compound	symmetry	system	method	substitutional energy [eV]
CaMgPt2Al2	P-3m1	In substituting for Al, 1 in 12	BEEF-vdW	0.57